First-principles data

## clean (110) surface of molybdenum, reaction MoOCl4 → MoOCl4* (between the inhibitors) at a full inhibitor layer of butanal (bound by butanal → C4H7O* + ½ H2; 5.9 per nm²), less one molecule per cell,, 1.54 nm² supercell
rev-vdW-DF2//r²SCAN+rVV10 results
remark: not checked against measurements; other bonds change too
reaction energy to the adsorbed products, relative to the separated reactants: -1.61 eV

## gas-phase ion-pair formation e⁻ + SiMe(OMe) → SiMe⁺ + OCH3⁻ + e⁻
ωB97M-V//ωB97X-D3(BJ) results
remark: not checked against measurements
minimum energy thermochemically required for the reaction at 0 K: 10.07 eV